Calculated properties

[r²SCAN+D3(BJ)-ATM] monocalcium gallate (CaGa2O4) [Cmcm]: lowest ω_opt(Γ) (< 0 if imaginary) = 24.33 1/cm, mean electronic dielectric constant ε∞ = 4.040, directionally averaged long-wavelength refractive index = 2.010 [observed: CaGa2O4 (phase not stated): refractive index 1.751 (at 589 nm, least principal value)]
[GGA-PBEsol] Mg2YSi2 [P4/mmm]: lowest ω_opt(Γ) (< 0 if imaginary) = 147.3 1/cm